With PET-OMAD-S (machine-learned potential), we obtain for W2SnP (P4mm, No. 99) an isotropic shear modulus μ (Hill approximation) of 106.0 GPa, a Young's modulus (Voigt–Reuss–Hill average) of 261.9 GPa, an elastic stiffness coefficient c11 of 288.6 GPa, an elastic stiffness coefficient c12 of 153.3 GPa, an elastic stiffness coefficient c13 of 93.26 GPa and an elastic stiffness coefficient c33 of 246.2 GPa.